{"compound": "wurtzite ZnO, clean (10-10) surface", "system": "ordered monolayer of the carboxylic acid C11H5F17O2 (R-COOH → RCOO* + H*, R = 1H,1H,2H,2H-perfluorodecyl, H* on a surface anion), 1.99 molecules per square nanometre, with 1 in the computational cell", "method": "r²SCAN+rVV10 on rev-vdW-DF2 geometries", "remark": "not checked against measurements", "ΔE_rxn per molecule (vs uncoated surface + gas, negative if favourable) [eV]": -3.39}
{"compound": "CaF2", "space_group": "Fm-3m, no. 225", "system": "O–Y defect pair (O_{F}–Y_{Ca}), Cs-symmetric defect, net charge +1", "method": "HSE06 at r²SCAN's lattice", "O-Y bond distance at the defect site [Å]": 2.293}
{"compound": "Si3Ge (P-4m2) with Te on 0.521% of the Si sites (1.9×10²⁰ cm⁻³)", "system": "ordered alloy, periodic array of neutral dopants, site beside 2 Si and 2 Ge, at the undoped r2SCAN lattice, site symmetry mm2, no spin-orbit coupling", "method": "TASK on r²SCAN geometries", "remark": "the same calculation in HSE06 missed its lab check; another form is close in energy, and other methods may prefer it; its carriers are neither clearly free nor bound", "calculated doping-induced change in the separation of the host-like conduction and valence band edges [eV]": -0.030}
{"compound": "amorphous In-Zn oxide (In:Zn = 1:2)", "system": "O atom (bonded to 2 In and 1 Zn; 3.31 Å from the defect) at an O vacancy with one H 4.2 Å away (charge -1; as H on metal; the missing O was bonded to 2 In and 2 Zn; the metals nearest to the vacant site are In at 1.6 Å, Zn at 2.0 Å, Zn at 2.5 Å, In at 3.1 Å and Zn at 3.3 Å)", "method": "r²SCAN", "remark": "not checked against measurements; a learned potential made the glass; it may ionize in a larger cell; metals trap two of the electrons, and in HSE06 such forms are almost never as stable as charge +1; without the cell's charged background, about 0.2 eV higher per unit of positive charge; with the core hole its sign may differ", "initial-state ΔBE(O 1s) vs. the O mean in the defect-free film [eV]": -0.37, "initial-state ΔBE(O 1s) vs. the same atom without the defect [eV]": -0.07}
{"compound": "wurtzite AlN", "system": "Zr substituting for Al, charge -1, spin 1, about C3v symmetry, nucleus: Al with 4 N at 1.89 to 1.92 Å, 4.58 Å from the atom with the most spin", "method": "PBEsol on HSE06 geometries", "quadrupole coupling constant CQ(²⁷Al) [MHz]": 2.94, "spin-up minus spin-down electron count in the atom's Voronoi cell [electrons]": 0.015}
{"compound": "HfO2:(Y,H) in the polar Pca2₁ phase, 6.25% cation-site Y and 3.12% anion-site H", "system": "zero external stress, random alloy modelled by one Hf30Y2O62H2 SQS", "method": "r²SCAN+rVV10", "average QTAIM atomic charge of Y [e]": 2.23, "average QTAIM atomic charge of Hf [e]": 2.72, "average QTAIM atomic charge of O [e]": -1.37, "average QTAIM atomic charge of H [e]": -0.66}
{"compound": "the gas-phase protolysis RhCl3 + CH3CH(CH3)OH → Rh(CH3CH(CH3)O)Cl2 + HCl", "method": "ωB97X-D3(BJ)", "internuclear distance of the reacting H–O bond in the second reactant [Å]": 0.96, "H–O Mayer bond order in the second reactant (reacting bond)": 0.98}
{"compound": "Mn impurity in a Σ3(110) twist boundary of BCC Mo", "system": "dopant on Mo site, 1.19 dopant atoms/nm²", "method": "LDA + Landauer transport", "remark": "the same calculation in r2SCAN missed its lab check on pure metals' clean boundaries; the functionals differ widely on the added resistance; what a magnetic solute adds depends strongly on the functional; the functionals differ on the solute's moment; may not be converged", "specific resistance of the spin-up channel [fΩ m²]": 1.57, "specific resistance of the spin-down channel [fΩ m²]": 1.53}
{"compound": "gas-phase reaction HfCl4 + SiH3OSiOSiH3 → Hf(SiCl(OSiH3)2)Cl3", "system": "second reactant: a molecular model of a twofold Si, which is a silylene; surface modeled: silica", "method": "transition-state theory with Eckart tunneling on ωB97M-V//ωB97X-D3(BJ)", "remark": "not checked against measurements; overstated, as the saddle lies below the reactants", "log10(k∞/k_coll) at 100 °C": -1.4, "log10(k∞/k_coll) at 200 °C": -2.3, "log10(k∞/k_coll) at 300 °C": -2.9}
{"compound": "beta-Si3N4 (0001) surface, 6.0 NH2/nm² + 6.0 NH/nm²", "system": "reaction N-SiHCl2* + NH2 → N-SiHCl(NH2)* + Cl (ligand's substitution by a radical; following N-H* + SiHCl3 → N-SiHCl2* + HCl; the grafted Si is bonded to one NH of the surface), 1.50 nm² slab cell", "method": "HSE06-D3(BJ)//r²SCAN+rVV10", "remark": "not checked against measurements; its electronic state is in doubt", "E_rxn with the gaseous product still adsorbed, relative to the separated reactants [eV]": -0.49, "energy of desorption of the gaseous product [eV]": 0.65}
{"compound": "near-surface O migration away from the bulk at stepped Ir(211)", "system": "subsurface (up to 2.15 Å deep) → surface, most stable site of each, for the weakest-bound O at 15.1 atoms/nm² (11/cell), others still adsorbed", "method": "r²SCAN+rVV10 on rescaled rev-vdW-DF2 geometries", "remark": "not checked against measurements", "ZPE-uncorrected overall barrier [eV]": 2.54}
{"compound": "monoclinic ZrO2", "space_group": "P21/c", "system": "vacancy on O's site, fourfold O site, neutral, 1e20 defects/cm³, averaged over directions", "method": "HSE06 (partly with r²SCAN force constants) + T-matrix and Boltzmann transport", "remark": "the same calculation in r2SCAN missed its lab check; the host's anharmonic force constants fit less well than usual; a lower structure may have been missed; this charge state may not be the stable one", "κph at room temperature for a 20 nm phonon-boundary scattering length [W/(m·K)]": 4.98, "κph at room temperature for a 100 nm phonon-boundary scattering length [W/(m·K)]": 7.25, "κph at room temperature for a 1000 nm phonon-boundary scattering length [W/(m·K)]": 9.43}
{"compound": "cleavage of the Zr–O bond by aqueous HF2⁻ in the Zr(OH)3-OZr(OH)3 cluster model of ZrO2", "system": "3 additional explicit water molecules, 1 M etchant, alternative to the lowest pathway found, incoming group binds to the metal first", "method": "ωB97M-V/SMD//B3LYP-D4", "remark": "this method missed its lab check; the metal has fewer neighbors than in many solids, so may react far more easily than its film; the metal may hold too few waters; ωB97M-V's barriers on metals are below measured ones; forms with a further bridge, which can be much lower, were left out", "ΔG‡(25 °C, largest rise from reactants or any earlier minimum) [kJ mol⁻¹]": 49.3}
{"compound": "a 3-atom Sb cluster on bare RuAl(110)", "system": "lowest heaped or upright form", "method": "GGA-PBEsol", "minimum Sb–Sb distance within the cluster [Å]": 2.75, "shortest distance to a surface Ru atom [Å]": 2.53, "net Bader charge of the cluster [e]": 0.14, "cluster net spin magnetic moment from Hirshfeld analysis [μ_B]": 0.0, "adhesion energy from a single-point free-cluster reference at the supported geometry (positive if bound) [eV]": 5.51}
{"compound": "Al2O3-covered, indium-terminated InP(001)", "system": "P atom (bonded to 1 P at 2.16 Å and 3 In at 2.48 to 2.70 Å; bonded to the added P; 2.4 Å into the InP from the interface) at P on In's site (charge +2; 0.4 Å into the InP from the interface) in a stack", "method": "HSE", "remark": "one small model of the interface; includes a wider rearrangement of the stack; atoms move off their sites", "P IAO charge (ground state) [e]": -0.28}
{"compound": "gas-phase dissociative ionization e⁻ + BPhCl2 → BPhCl⁺ + Cl + 2 e⁻", "method": "ωB97M-V//ωB97X-D3(BJ)", "remark": "not checked against measurements", "thermochemical onset at 0 K [eV]": 11.53}
{"compound": "structural model 2 of SiO2 on (111)-oriented Si", "system": "Si dangling bond (backed by three Si, a centre of the Pb family) (charge 0; spin moment 1 μB; 1.6 Å into the Si from the interface; nearest its centre are Si at 0.0 Å, Si at 2.3 Å and Si at 2.3 Å) in a stack", "method": "PBEsol on HSE06 geometries", "remark": "atoms' shifts narrowly missed their lab check; one small model of the interface", "initial-state Si 2p binding energy shift due to the defect, for a single atom 0.0 Å from the defect centre [eV]": 0.16, "mean initial-state Si 2p core-level shift (CLS) in binding energy due to the defect for 3 atoms at 2.3 Å from its centre [eV]": 0.03, "mean initial-state Si 2p core-level shift (CLS) in binding energy due to the defect for 4 atoms at 3.7 Å from its centre [eV]": 0.01, "initial-state O 1s binding energy shift due to the defect, for a single atom 3.7 Å from the defect centre [eV]": 0.00, "initial-state O 1s binding energy shift due to the defect, for a single atom 3.8 Å from the defect centre [eV]": 0.00, "mean initial-state Si 2p core-level shift (CLS) in binding energy due to the defect for 2 atoms at 3.8 Å from its centre [eV]": 0.01}
{"compound": "α-Al2O3", "space_group": "R-3c", "system": "Ga on Al's site next to interstitial O, charge +1, spin 1/2, about C1 symmetry, nucleus: O with 3 Al at 1.87 to 2.01 Å and 1 Ga at 2.06 Å, 3.39 Å from the atom with the most spin", "method": "HSE", "site-projected net spin of p character (PAW sphere) [electrons]": 0.026}
{"compound": "Ta2AlC", "space_group": "P63/mmc, no. 194", "system": "interstitial vanadium diffusion", "method": "optB86b-vdW on r²SCAN geometries", "remark": "not checked against measurements", "migration barrier within the (001) plane [eV]": 0.88, "upper-bound activation energy for migration in three dimensions [eV]": 5.49, "solution energy at the highest saddle point, relative to bulk V [eV]": 3.34}
{"compound": "bare tetragonal SrTiO3(001), TiO2-ended", "system": "ordered monolayer of the sulfonic acid C12H26O3S (R-SO3H → RSO3* + H*, R = dodecyl, H* on a surface anion), 3.3 molecules per square nanometre, with 1 in the computational cell", "method": "BEEF-vdW on rev-vdW-DF2 geometries", "remark": "not checked against measurements", "ΔE_rxn per molecule (vs uncoated surface + gas, negative if favourable) [eV]": -3.11}
{"compound": "solid Pd(C8H5F3NO)2 (C8H5F3NO has SMILES [O-]C(=Cc1ccccn1)C(F)(F)F)", "system": "molecular crystal, space group P-1, Z = 2 in the primitive cell", "method": "r²SCAN+rVV10//rev-vdW-DF2", "remark": "the same calculation in rev-vdW-DF2 missed its lab check on differences between like compounds; melting and decomposition are ignored; a very soft mode may overstate the entropy and pressure", "log10 VP (Pa, 25 °C)": -10.2, "log10 VP (Pa, 150 °C)": -1.8, "log10 VP (Pa, 200 °C)": 0.3, "log10 VP (Pa, 250 °C)": 1.9, "temperature at which the vapour pressure of the solid reaches 1 Torr [K]": 530}
{"compound": "reconstructed m-HfO2(001) (initially bare) with 5.7 per nm² of O→2 Cl substitutions", "system": "recoil ejection of HfCl4 from the surface, collective kick of the HfCl4 unit (shared ligands in) along the surface normal, outward, 2 Hf–O and 3 Cl–Hf bonds to the surface, Hf at −2.26 Å relative to the highest atom, 1.06 nm² cell, 0 K", "method": "r²SCAN molecular dynamics", "remark": "not checked against measurements; may be off, as the trajectory didn't conserve energy well", "residual outward E_trans of escaped HfCl4 (est., E_recoil = 6.713 eV) [eV]": 0.39}
{"compound": "amorphous Ga-Zn oxide (Ga:Zn = 1:5)", "system": "O atom (bonded to 4 Zn; 3.60 Å from the defect) at an O vacancy holding one H (charge -1; as H on metal; the missing O was bonded to 1 Ga and 2 Zn; nearest metals Ga at 1.5 Å, Zn at 1.5 Å, Zn at 1.9 Å, Zn at 3.1 Å and Zn at 3.2 Å)", "method": "r²SCAN", "remark": "not checked against measurements; a learned potential made the glass; it may ionize in a larger cell; metals trap two of the electrons, and in HSE06 such forms are almost never as stable as charge +1; without the cell's charged background, about 0.2 eV higher per unit of positive charge; with the core hole its sign may differ", "initial-state ΔBE(O 1s) vs. the O mean in the defect-free film [eV]": -0.60, "initial-state ΔBE(O 1s) vs. the same atom without the defect [eV]": -0.03}
{"compound": "gas-phase ion-pair formation e⁻ + IrCp(vtms) → IrCp⁻ + SiMe3(vinyl)⁺ + e⁻", "system": "vtms: vinyltrimethylsilane", "method": "B2GP-PLYP-D3(BJ)//ωB97X-D3(BJ)", "remark": "not checked against measurements", "thermochemical onset at 0 K [eV]": 11.76}
{"compound": "amorphous SiO2 surface model (OH coverage = 4.1 nm⁻²)", "system": "band of the Si-O stretch of OH bonded to Si (mixed with the bend of OH bonded to Si; motion of the slab's own bonds; the higher in wavenumber of 2 such; one mode per cell) at the reacting site before the step O-H* + SiMe3(NMe2) → O-SiMe2(NMe2)* + CH4, lateral cell size 1.5 nm²", "method": "r²SCAN+rVV10", "remark": "one small patch, and a learned potential made the glass", "bond length averaged over the stretching bonds [Å]": 1.596, "Cartesian harmonic force constant k coupling the two atoms along their bond [eV/Å²]": 32.1, "contribution of the assigned motion to the band [%]": 46}
{"compound": "Ta2C", "space_group": "P-3m1", "system": "interstitial B, under 1 bar each of B2H6 and H2, if no compound forms", "method": "r²SCAN", "remark": "not checked against measurements; beyond the dilute limit, so only a formal value", "log10 of the boron solubility (atoms per host atom) at 100 °C": 1.7, "log10 of the boron solubility (atoms per host atom) at 400 °C": 3.2, "log10 of the boron solubility (atoms per host atom) at 800 °C": 3.9}
{"compound": "amorphous indium gallium zinc oxide with an atomic ratio of In:Ga:Zn = 1:2:1", "system": "Ga atom (bonded to 5 O at 1.89 to 2.05 Å), undefected host, quenched structure no. 8", "method": "r²SCAN", "remark": "such values missed their lab check; a learned potential made the glass", "C_Q (e²qQ/h) of ⁷¹Ga [MHz]": -10.4, "quadrupolar asymmetry parameter ηQ": 0.67}
{"compound": "clean h-La2O3(0001) surface", "system": "C atom (bonded to H and 2 C, and to La of the surface) of intact adsorbed hexafluoroacetylacetone (enol), coverage 0.83 × 10¹⁴ cm⁻²", "method": "r²SCAN on r²SCAN+rVV10 geometries", "remark": "a little less sure, as it converged slowly", "net Bader charge of the core-ionized carbon atom, core-hole charge included [e]": -1.23, "change in adsorbate Bader electron population from the ground state to the core-hole state (overestimates electron transfer)": 0.22}
{"compound": "amorphous indium gallium zinc oxide with an atomic ratio of In:Ga:Zn = 2:1:1", "system": "In atom (bonded to 6 O at 2.14 to 2.28 Å), undefected host, quenched structure no. 8", "method": "r²SCAN", "remark": "such values missed their lab check, which had only other elements; a learned potential made the glass", "C_Q(¹¹⁵In) [MHz]": -140, "quadrupolar asymmetry parameter ηQ": 0.50}
{"compound": "bixbyite In2O3", "space_group": "Ia-3", "system": "Zn on In's site next to a vacancy of In, on the In site with 6 O neighbours at a mean 2.18 Å and the In site with 6 O neighbours at a mean 2.19 Å, net spin 3 μB at charge +1 and 2 μB at charge 0", "method": "r²SCAN", "remark": "the same atoms are lower as another defect; the spin is unsure; such barriers missed their lab check, and real ones can be far lower", "Marcus electron-capture barrier, q = +1 [eV]": 0.63}
{"compound": "reaction WCl5(g) + 5/2 H2(g) → W(s) + 5 HCl(g)", "method": "rev-vdW-DF2", "remark": "this method missed its lab check, putting depositions too far uphill", "reaction energy (electronic) [eV]": 0.70, "reaction free energy ΔG(T = 200 °C, pi = 1 bar for each gas) [eV]": -0.30, "reaction free energy ΔG(T = 300 °C, pi = 1 bar for each gas) [eV]": -0.51, "reaction free energy ΔG(T = 400 °C, pi = 1 bar for each gas) [eV]": -0.72}
{"compound": "N_i at the θ-CuAl2 (112)[1-10] STGB", "system": "areal solute density 1.21 atoms/nm²", "method": "RPBE", "remark": "not checked against measurements; may include another fault beside the boundary; a lower structure may exist", "lowest segregation energy relative to the same kind of site in bulk CuAl2 (negative if bound) [eV]": -0.13}